Computed values

According to r2SCAN, the (010) surface plane of orthorhombic Mo2N (Pbcn) (N-terminated, with 2 Mo beneath) has a work function Φ of 4.24 eV. In the lab, Mo2N (phase not stated) shows a work function of 5.33 eV.

At the r2SCAN level, the (0001) surface plane of rhombohedral Sr5Al9 (R-3m) (Al-terminated, with Sr beneath) shows a work function Φ of 3.18 eV.

At the r2SCAN level, the (001) surface plane of triclinic CuNiF5 (P-1) (terminated by half a layer of NiF, with F beneath) shows a work function Φ of 7.12 eV.

At the r2SCAN level, the (10-11) surface plane of trigonal ScZr2N3 (P-3m1) (N-terminated, with Zr, N and Sc beneath) shows a work function Φ of 3.04 eV.

At the r2SCAN level, the (011) surface plane of orthorhombic Hf3Mn2Ga6 (Pmmn) (Ga-terminated, with Ga and Hf beneath) shows a work function Φ of 4.48 eV.

At the r2SCAN level, the (100) surface plane of L10 NiPt (P4/mmm) (Ni-terminated, with Pt beneath) shows a work function Φ of 4.25 eV.

According to r²SCAN+rVV10, the (001) surface plane of tetragonal LaScSb (I4/mmm) (La-terminated, with Sb beneath) has a work function Φ of 2.34 eV.

According to r2SCAN, the (100) surface plane of orthorhombic Zr4GeN2 (Cmcm) (Zr4GeN2-terminated, with Zr4GeN2 beneath) has a work function Φ of 3.42 eV.

At the r2SCAN level, the (102) surface plane of tetragonal YCuAs2 (P4/nmm) (CuAs-terminated, with Y beneath) shows a work function Φ of 3.92 eV.

According to r2SCAN, the (001) surface plane of orthorhombic Ti3CO2 (Fddd) (terminated by half a layer of Ti2O2, with Ti2CO beneath) has a work function Φ of 2.88 eV.

According to r2SCAN, the (10-10) surface plane of hexagonal GdCuGe (P6_3/mmc) (terminated by 2 Gd, with CuGe beneath) has a work function Φ of 2.64 eV.

At the r2SCAN level, the (103) surface of La2NiAl4Ge2 (I4/mmm) (ending in La over Al) shows a work function Φ of 2.84 eV.

At the r2SCAN level, the (21-30) surface plane of hexagonal Ba5Mg18Si13 (P-62m) (BaMg-terminated, with Si beneath) shows a work function Φ of 3.24 eV.

At the r2SCAN level, the (100) surface plane of cubic Fe3Ir (Fm-3m) (terminated by half a layer of Fe, with FeIr beneath) shows a work function Φ of 3.71 eV.

According to r2SCAN, the (001) surface of ZnNi2O4 (I41/a) (ending in half a plane of Zn over 2 O) has a work function Φ of 5.18 eV.

According to r2SCAN, the (01-12) surface plane of rhombohedral Ni3C (Ni-terminated, with C beneath) has a work function Φ of 4.85 eV.

According to r2SCAN, the (0001) surface of Sr2CuZnO2Se2 (P3m1) (ending in O over Sr and Se) has a work function Φ of 5.38 eV.

According to r2SCAN, the (10-10) surface plane of hexagonal Ta5Al3C (P6_3/mcm) (Al-terminated, with Ta beneath) has a work function Φ of 4.56 eV.

At the r2SCAN level, the (010) surface plane of orthorhombic Nb4RhIr3 (Pmmm) (Nb2Ir2-terminated, with Nb2RhIr beneath) shows a work function Φ of 4.54 eV.

According to r²SCAN+rVV10, the (001) surface plane of monoclinic Cu2CdIn2Se5 (Cm) (terminated by half a layer of Se, with Cu beneath) has a work function Φ of 4.32 eV.

At the r2SCAN level, the (10-11) surface plane of rhombohedral KCu4As2 (R-3m) (Cu-terminated, with Cu beneath) shows a work function Φ of 3.87 eV.

According to r2SCAN, the (201) surface plane of tetragonal YGa6 (P4/nbm) (Ga-terminated, with Ga and YGa2 beneath) has a work function Φ of 4.22 eV.

According to r2SCAN, the (0001) surface plane of rhombohedral Ag2NiCr3Se8 (R-3m) (Ag-terminated, with 3 Se beneath) has a work function Φ of 6.16 eV.

At the r2SCAN level, the (0001) surface of Cr2GaN (P63/mmc) (ending in Cr over N) shows a work function Φ of 5.30 eV.